Cr₄ZnSiC₂ (space group #187) (biaxially strained by -1.6% in the (0001) plane) was studied in PBEsol, where its electronic DOS in a window of about ±0.2 eV centered on the Fermi energy equals 0.717 states/eV per atom, its strain energy per atom equals 6.628 meV/atom and its average in-plane normal stress (+ tensile, − compressive) equals -5.923 GPa.
Within WC, platinum digermanide (PtGe₂) (space group #58) is found to have an electronic DOS in a window of about ±0.2 eV centered on the Fermi energy of 0.369 states/eV per atom.